{"compound": "interstitial H in amorphous In-Sn oxide (In:Sn = 9:1)", "system": "mean over samples", "method": "HSE06 + transition-state theory with r2SCAN prefactors", "remark": "a learned potential made the glass; the activation energy is too high, to judge by measurements on In-Ga-Zn oxides", "log10 of the defect's diffusivity in cm²/s (at 100 °C, Fermi level at the conduction band minimum, with trapping at charge -1)": -17.3, "log10 of the defect's diffusivity in cm²/s (at 200 °C, Fermi level at the conduction band minimum, with trapping at charge -1)": -14.0, "log10 of the defect's diffusivity in cm²/s (at 300 °C, Fermi level at the conduction band minimum, with trapping at charge -1)": -11.8, "log10 of the defect's diffusivity in cm²/s (at 400 °C, Fermi level at the conduction band minimum, with trapping at charge -1)": -10.3}
{"compound": "interstitial H in amorphous Sn-Zn oxide (Sn:Zn = 1:1)", "system": "mean over samples", "method": "HISS + transition-state theory with r2SCAN prefactors", "remark": "a learned potential made the glass; the activation energy is too high, to judge by measurements on In-Ga-Zn oxides", "log10 of the defect's diffusivity in cm²/s (at 100 °C, Fermi level at the conduction band minimum, with trapping at charge -1)": -19.0, "log10 of the defect's diffusivity in cm²/s (at 200 °C, Fermi level at the conduction band minimum, with trapping at charge -1)": -15.3, "log10 of the defect's diffusivity in cm²/s (at 300 °C, Fermi level at the conduction band minimum, with trapping at charge -1)": -12.8, "log10 of the defect's diffusivity in cm²/s (at 400 °C, Fermi level at the conduction band minimum, with trapping at charge -1)": -11.1}
{"compound": "interstitial H in amorphous In2O3 (in cells of 150 atoms)", "system": "sample-averaged value", "method": "HISS + transition-state theory with r2SCAN prefactors", "remark": "a learned potential made the glass; the activation energy is too high, to judge by measurements on In-Ga-Zn oxides", "log10 of the defect's diffusivity in cm²/s (at 100 °C, Fermi level at the conduction band minimum, with trapping at charge -1)": -19.2, "log10 of the defect's diffusivity in cm²/s (at 200 °C, Fermi level at the conduction band minimum, with trapping at charge -1)": -15.4, "log10 of the defect's diffusivity in cm²/s (at 300 °C, Fermi level at the conduction band minimum, with trapping at charge -1)": -12.9, "log10 of the defect's diffusivity in cm²/s (at 400 °C, Fermi level at the conduction band minimum, with trapping at charge -1)": -11.2}
{"compound": "H_i in amorphous InGaZnO₄ generated with a cooling rate of 3 K/ps", "system": "168-atom cell, configuration 6", "method": "r2SCAN + transition-state theory", "remark": "a learned potential made the glass; the activation energy is too high, to judge by measurements", "log10 of the defect's diffusivity in cm²/s (charge +1, at 100 °C)": -18.6, "log10 of the defect's diffusivity in cm²/s (charge +1, at 200 °C)": -14.9, "log10 of the defect's diffusivity in cm²/s (charge +1, at 300 °C)": -12.6, "log10 of the defect's diffusivity in cm²/s (charge +1, at 400 °C)": -10.9}
{"compound": "interstitial H in amorphous In-Hf-Zn-O with an In:Hf:Zn atomic ratio of 3:1:2", "system": "145-atom cell, configuration 6", "method": "HSE06 (relaxed in HSE06) + transition-state theory with r2SCAN prefactors", "remark": "a learned potential made the glass; the activation energy is too high, to judge by measurements on In-Ga-Zn oxides; corrected for the glass's own relaxation", "log10 of the defect's diffusivity in cm²/s (at 100 °C, Fermi level at the conduction band minimum, with trapping at charge -1)": -23.3, "log10 of the defect's diffusivity in cm²/s (at 200 °C, Fermi level at the conduction band minimum, with trapping at charge -1)": -18.5, "log10 of the defect's diffusivity in cm²/s (at 300 °C, Fermi level at the conduction band minimum, with trapping at charge -1)": -15.4, "log10 of the defect's diffusivity in cm²/s (at 400 °C, Fermi level at the conduction band minimum, with trapping at charge -1)": -13.3}
{"compound": "an O vacancy in amorphous In-Zn oxide (In:Zn = 1:3)", "system": "153-atom sample no. 3", "method": "HISS + transition-state theory with r2SCAN prefactors", "remark": "a learned potential made the glass; not checked against measurements", "log10 of the defect's diffusivity in cm²/s (charge +2, at 100 °C)": -26.0}